First-principles data

We ran r²SCAN on a zinc-on-cobalt substitution (Zn_Co) in SrY3Co (R-3m) (1 of 7 replaced) and found that its near-Fermi-level density of states (DOS, window half-width ≈ 0.4 eV) is 1.196 states/eV per atom. When a tungsten-on-molybdenum substitution (W_Mo) (next to 4 Mo, 1 Ta and 3 Ti) in Ti3TaMo8 (Immm) (1 of 24 replaced) is calculated with r²SCAN+rVV10, the near-Fermi-level density of states (DOS, window half-width ≈ 0.4 eV) is 0.735 states/eV per atom. When Sc substituting for Ta in TaNbMo2C2 (P3m1) (1 in 4) is calculated with r²SCAN+D3(BJ), the near-Fermi-level density of states (DOS, window half-width ≈ 0.4 eV) is 0.373 states/eV per atom. We ran GAM on ordered TaVSi2As0.5P1.5 (I4mm) and found that its near-Fermi-level density of states (DOS, window half-width ≈ 0.4 eV) is 0.256 states/eV per atom and its energy of mixing ΔE_mix (reference states: TaVSi2As2 and TaVSi2P2, both in space group P4mm) is 34.97 meV per atom. We ran r²SCAN on a neutral ruthenium-on-tungsten antisite (Ru_W) in TiNbWRu (Pmmm) (32 atoms/cell) and found that its near-Fermi-level density of states (DOS, window half-width ≈ 0.4 eV) is 0.539 states/eV per atom. We ran HSE on Cr3Si-type Ta3Pt and found that its near-Fermi-level density of states (DOS, window half-width ≈ 0.4 eV) is 0.732 states/eV per atom. When a neutral missing iridium atom (v_Ir) in Hf5IrGa2 (Fmmm) (32 atoms/cell) is calculated with HSE, the near-Fermi-level density of states (DOS, window half-width ≈ 0.4 eV) is 0.708 states/eV per atom. When Au substituting for Cu (next to 7 Cu, 2 Ni and 3 Zn) in NiCu7Zn4 (P-1) (1 in 14) is calculated with r²SCAN, the near-Fermi-level density of states (DOS, window half-width ≈ 0.4 eV) is 0.326 states/eV per atom. When Ta2W3Mo2 (C2/m) is calculated with optB88-vdW, the near-Fermi-level density of states (DOS, window half-width ≈ 0.4 eV) is 0.556 states/eV per atom. We ran r²SCAN on a nickel-on-rhodium substitution (Ni_Rh) in RhIrAl4 (P4/mmm) (1 of 4 replaced) and found that its near-Fermi-level density of states (DOS, window half-width ≈ 0.4 eV) is 0.314 states/eV per atom. When ordered V2Ge0.5Si0.5N (P-6m2) is calculated with HSE (remark: doubtful: the k-mesh, or the interpolation on it, may be too coarse), the near-Fermi-level density of states (DOS, window half-width ≈ 0.4 eV) is 0.578 states/eV per atom. We ran GGA-PBEsol on an iron-on-iridium substitution (Fe_Ir) in IrGaAl4 (Fddd) (1 of 4 replaced) and found that its near-Fermi-level density of states (DOS, window half-width ≈ 0.4 eV) is 0.395 states/eV per atom. When a silicon-on-gallium substitution (Si_Ga) in CaRh2GaGe (I4mm) (1 of 5 replaced) is calculated with r²SCAN, the near-Fermi-level density of states (DOS, window half-width ≈ 0.4 eV) is 0.371 states/eV per atom. When a neutral missing arsenic atom (v_As) (site 1 of 3) in La2AgCu3As4 (P-4m2) (30 atoms/cell) is calculated with r²SCAN, the near-Fermi-level density of states (DOS, window half-width ≈ 0.4 eV) is 0.204 states/eV per atom. When a neutral missing aluminum atom (v_Al) (next to 2 Ag, 8 Al and 2 Cu) in TiAgCuAl9 (P4mm) (24 atoms/cell) is calculated with mBEEF, the near-Fermi-level density of states (DOS, window half-width ≈ 0.4 eV) is 0.401 states/eV per atom. When a neutral missing aluminum atom (v_Al) (site 2 of 5) in ordered W0.5Mo0.5Al5 (P312) (36 atoms/cell) is calculated with r²SCAN (remark: doubtful: the average over energy may be far from the value at the Fermi level itself, and can even change the other way), the near-Fermi-level density of states (DOS, window half-width ≈ 0.4 eV) is 0.292 states/eV per atom.